Computed values

SG4 gives In2Ga3AlP6 (P-4m2) a computed smallest direct gap of 1.201 eV.
r2SCAN0 predicts that CdI2-type hafnium disulfide ([1-100]–[11-20] shear strain: +1.5%) has a computed smallest direct gap of 3.719 eV.